Simulation summary

Si-Si bond breaking by aqueous HF in the presence of acetic acid for silicon modeled as a SiH(SiH₃)₂-SiH₃ cluster, 3 further explicit waters, etchant at 1 mol/L, its parts already together, associative path
functional: ωB97M-V/SMD//B3LYP-D4
remark: this method missed its lab check
ΔEel(separated reactants → reactant complex): -26.3 kJ mol⁻¹
Eel(TS1) − Eel(separated reactants) for Si–F bond formation with 3 H transfers: 38.2 kJ mol⁻¹
ΔE_elec of the intermediate (adduct) vs. separated reactants: 25.7 kJ mol⁻¹
electronic energy of the second transition state relative to the separated reactants (Si-Si breaks and H transfer): 75.7 kJ/mol
ΔEel(separated reactants → product complex): -94.0 kJ mol⁻¹

reaction Si(OH)₃-SiH₃ + HF (Si-Si cleavage, aqueous, Si cluster model), 1 further explicit water, etchant at 1 mol/L, associative path
functional: ωB97M-V/SMD//B3LYP-D4
remark: this method missed its lab check
ΔEel(separated reactants → reactant complex): -24.7 kJ mol⁻¹
Eel(TS1) − Eel(separated reactants) for Si–F bond formation with 2 H transfers: 19.7 kJ mol⁻¹
ΔE_elec of the intermediate (adduct) vs. separated reactants: -35.9 kJ mol⁻¹
electronic energy of the second transition state relative to the separated reactants (Si-Si breaks and H transfer): 55.0 kJ/mol
ΔEel(separated reactants → product complex): -155.7 kJ mol⁻¹

cleavage of the B–O bond in the borosilicate glass model cluster B(OH)₂-OSi(OH)₃ by aqueous NH₃, 3 further explicit waters, etchant at 1 mol/L, associative path
functional: ωB97M-V/SMD//B3LYP-D4
remark: this method missed its lab check
ΔEel(separated reactants → reactant complex): -53.7 kJ mol⁻¹
electronic energy of the first saddle point (B–N bond formation) measured from the separated reactants: -28.4 kJ mol⁻¹
electronic energy of formation of the first intermediate (adduct) from the isolated reactants: -76.9 kJ mol⁻¹
electronic energy of TS2 (3 H transfers) relative to the separated reactants: 12.2 kJ mol⁻¹
INT2 (adduct) electronic energy relative to infinitely separated reactants: -2.9 kJ mol⁻¹
relative electronic energy of TS3 (B-O scission, separated reactants set to zero): 20.3 kJ mol⁻¹

aqueous cleavage of the Si-C bond of Si(OH)3-CH=CH2 (a cluster model of a low-k film, as made or after a plasma) by HF, 3 further explicit waters, etchant at 1 mol/L, associative path
functional: ωB97M-V/SMD//B3LYP-D4
remark: this method missed its lab check
ΔEel(separated reactants → reactant complex): -30.8 kJ mol⁻¹
ΔE_elec of TS1 (Si–F formation, H transfer) vs. separated reactants: 2.2 kJ mol⁻¹
ΔE_elec of the intermediate (adduct) vs. separated reactants: -12.4 kJ mol⁻¹
ΔE(TS2, Si–C cleavage + H transfer) vs. separated reactants: 74.2 kJ mol⁻¹
ΔEel(separated reactants → product complex): -147.7 kJ mol⁻¹

the aqueous oxidation of the Ge-Ge bond of GeH2(GeH3)-GeH3 (a cluster model of germanium) by H2O2 with F⁻, 3 further explicit waters, etchant at 1 mol/L, its parts already together, one-step oxidation
functional: ωB97M-V/SMD//B3LYP-D4
remark: this method missed its lab check
ΔEel(separated reactants → reactant complex): -25.5 kJ mol⁻¹
ΔEel(separated reactants → product complex): -372.2 kJ mol⁻¹

aqueous oxidation of the Si-Si bond of SiF-Si across the dimer of a nine-atom cage cut from Si(100) and capped with H (a cluster model of silicon) by peracetic acid, 3 further explicit waters, etchant at 1 mol/L, multistep oxidation
functional: ωB97M-V/SMD//B3LYP-D4
remark: this method missed its lab check
ΔEel(separated reactants → reactant complex): -32.8 kJ mol⁻¹
ΔE_elec of TS1 (Si–O formation, H transfer) vs. separated reactants: 13.9 kJ mol⁻¹
ΔE_elec of the intermediate (adduct) vs. separated reactants: 1.4 kJ mol⁻¹
electronic energy of the second transition state relative to the separated reactants (Si-O forms, Si-Si breaks, O-O breaks and 2 H transfers): 15.1 kJ/mol
ΔEel(separated reactants → product complex): -551.9 kJ mol⁻¹

aqueous cleavage of the Si-N bond of Si(NH2)3-NHSiH3 (a cluster model of silicon nitride) by NH2OH (by its O), 3 further explicit waters, etchant at 1 mol/L, associative path
functional: ωB97M-V/SMD//B3LYP-D4
remark: this method missed its lab check
ΔEel(separated reactants → reactant complex): -47.5 kJ mol⁻¹
ΔE_elec of TS1 (Si–O formation, H transfer) vs. separated reactants: 13.0 kJ mol⁻¹
electronic energy of formation of the first intermediate (adduct) from the isolated reactants: -66.5 kJ mol⁻¹
Eel(TS2, H transfer) − Eel(separated reactants): -14.1 kJ mol⁻¹
INT2 (adduct) electronic energy relative to infinitely separated reactants: -13.9 kJ mol⁻¹
electronic energy at the third saddle point (breaking Si···N bond, transfer of H) with the separated reactants taken as zero: 2.2 kJ mol⁻¹

the aqueous cleavage of the Ga-Sb bond of GaCl2(H2O)-SbH2 (a cluster model of GaSb) by acid hydrolysis with H3O⁺, 3 further explicit waters, etchant at 1 mol/L, hydrolysis
functional: ωB97M-V/SMD//B3LYP-D4
remark: this method missed its lab check; includes the metal's uptake of water; the metal may hold too few waters
ΔEel(separated reactants → reactant complex): -48.5 kJ mol⁻¹
electronic energy of the first transition state relative to the separated reactants (2 H transfers): 35.3 kJ/mol
electronic energy of the intermediate relative to the separated reactants (with the bond whole and no new group other than water on the metal): -2.2 kJ/mol
electronic energy of the gallium–antimony bond cleavage transition state (TS2) referenced to the infinitely separated reactants: 13.7 kJ mol⁻¹
ΔEel(separated reactants → product complex): -26.7 kJ mol⁻¹

Si–Si bond rupture by HCl in an aqueous medium for silicon modeled as SiH₃-SiH₃, 3 further explicit waters, etchant at 1 mol/L, its parts already together, direct path with no adduct
functional: ωB97M-V/SMD//B3LYP-D4
remark: this method missed its lab check
ΔEel(separated reactants → reactant complex): -17.9 kJ mol⁻¹
electronic energy of the transition state relative to the separated reactants (Si-Cl forms, Si-Si breaks and H transfer): 98.5 kJ/mol

the aqueous cleavage of the Si-O bond of Si(OH)2F-OSiH3 (a cluster model of SiO2) by water (helped by ethylenediamine), 3 further explicit waters, etchant at 1 mol/L, associative path
functional: ωB97M-V/SMD//B3LYP-D4
remark: this method missed its lab check
ΔEel(separated reactants → reactant complex): -75.6 kJ mol⁻¹
Eel(TS1) − Eel(separated reactants) for Si–O bond formation with 2 H transfers: -32.9 kJ mol⁻¹
ΔE_elec of the intermediate (adduct) vs. separated reactants: -83.5 kJ mol⁻¹
electronic energy of the silicon–oxygen bond cleavage transition state (TS2) referenced to the infinitely separated reactants: -51.8 kJ mol⁻¹
ΔEel(separated reactants → product complex): -71.3 kJ mol⁻¹

SiF₃-NH₂ + H₃O⁺ acid hydrolysis reaction in water (Si–N cleavage, silicon nitride cluster model), 3 further explicit waters, etchant at 1 mol/L, associative path
functional: ωB97M-V/SMD//B3LYP-D4
remark: this method missed its lab check; probably too high, as the hydronium must stay beside the bond
ΔEel(separated reactants → reactant complex): -25.4 kJ mol⁻¹
ΔE_elec of TS1 (Si–O formation, H transfer) vs. separated reactants: -16.8 kJ mol⁻¹
electronic energy of formation of the first intermediate (adduct) from the isolated reactants: -36.6 kJ mol⁻¹
Eel(TS2, H transfer) − Eel(separated reactants): -33.1 kJ mol⁻¹
INT2 (adduct) electronic energy relative to infinitely separated reactants: -81.5 kJ mol⁻¹
electronic energy of INT3 (adduct) relative to the separated reactants: -102.0 kJ mol⁻¹

reaction in which the F⁻ anion, accompanied by the NH₄⁺ cation, splits the Si–O bond of Si(CH₃)(OH)₂–OSiH₃ (a cluster model of a low-dielectric-constant organosilicate) in water, 3 further explicit waters, etchant at 1 mol/L, its parts already together, associative path
functional: ωB97M-V/SMD//B3LYP-D4
remark: this method missed its lab check
ΔEel(separated reactants → reactant complex): -51.7 kJ mol⁻¹
electronic energy of the first saddle point (Si–F bond formation) measured from the separated reactants: -17.7 kJ mol⁻¹
ΔE_elec of the intermediate (adduct) vs. separated reactants: -34.4 kJ mol⁻¹
electronic energy of the silicon–oxygen bond cleavage transition state (TS2) referenced to the infinitely separated reactants: -10.6 kJ mol⁻¹
ΔEel(separated reactants → product complex): -31.2 kJ mol⁻¹